Calculated properties

r2SCAN gives substitutional B on the Al site at the Al-core 30° Shockley partial in aluminium arsenide (AlAs) (space group F4̄3m) (Burgers vector 1/6⟨112⟩, line along ⟨110⟩, glide plane (111), core structure: glide set, with its core atoms paired along the line, one defect per 16.1 Å of line) a nearest-neighbour distance of B in the bulk, charge state 0 of 2.17 angstrom, a Löwdin charge of B in the bulk, charge state 0 of -0.33 e and a bulk defect relaxation volume (q = 0) of -20.9 Å^3.